Computed values

crystal & case & theory & remark & site-projected s spin magnetisation (PAW sphere) [electrons] & l = 1 projected spin population in the atom's PAW augmentation sphere [electrons] & n$_{d}$↑ − n$_{d}$↓ in the atom's PAW sphere [electrons] \\
\hline
low-density non-crystalline InGaZnO$_{4}$ (mass density 5.24 g/cm³) & In atom (neighbours O at 2.06, 2.08, 2.16, 2.16 and 2.23 Å; nearest metal In at 3.21 Å; 4.41 Å from the defect) at an O vacancy (charge +1; the missing O was bonded to 1 In and 2 Zn; nearest metals Zn at 2.0 Å, In at 2.2 Å, Zn at 2.9 Å, Ga at 3.1 Å and Ga at 3.3 Å) & LAK on r2SCAN geometries & a learned potential made the glass; it may ionize in a larger cell; this form is never the stable one in HSE06 & 0.007 & 0.000 & 0.000 \\